Calculated properties

Calculations on a Si atom (bonded to 4 O at 1.57 to 1.82 Å; 2.7 Å from the defect's centre; 5.3 Å into the amorphous SiO2 from the interface) at an O vacancy (charge +2; 4.3 Å into the amorphous SiO2 from the interface) in a stack of SiO2 on GaN(1-100) with PBEsol ΔSCF on HSE06 geometries (remark: atoms' shifts narrowly missed their lab check; one small model of the interface; the frozen core made Si's shifts 12% too large in test molecules) yield a ΔBE(Si 2p), final-state component, w.r.t. avg. BE inside defect-free a-SiO2 of -0.10 eV.
With PBEsol ΔSCF on HSE06 geometries, we obtain for a Si atom (bonded to 4 O at 1.58 to 1.80 Å; 2.7 Å from the defect's centre; 3.3 Å into the amorphous SiO2 from the interface) at an O vacancy (charge +2; 5.2 Å into the amorphous SiO2 from the interface) in a stack of Si3N4 capped with SiO2 (remark: atoms' shifts narrowly missed their lab check; one small model of the interface; the frozen core made Si's shifts 12% too large in test molecules) a final-state contribution to the Si 2p core-level shift relative to the same atom without the defect of -0.24 eV.
With PBEsol ΔSCF on HSE06 geometries, we obtain for a Si atom (bonded to 4 O at 1.59 to 1.77 Å; 3.9 Å from the defect's centre; 3.0 Å into the amorphous SiO2 from the interface) at an O vacancy (charge +2; 4.6 Å into the amorphous SiO2 from the interface) in a stack of SiO2 on 4H-SiC(1-100) (remark: atoms' shifts narrowly missed their lab check; one small model of the interface; atoms move off their sites; the frozen core made Si's shifts 12% too large in test molecules; includes this model's interface dipole) a screening contribution to the Si 2p binding-energy shift, referenced to the average peak position inside the 4H-SiC without the defect of 1.25 eV.